TASK gives the (11-20) surface of MgCdZnSe3 (P3m1) (4.2 Å film) an ionization potential of 6.28 eV.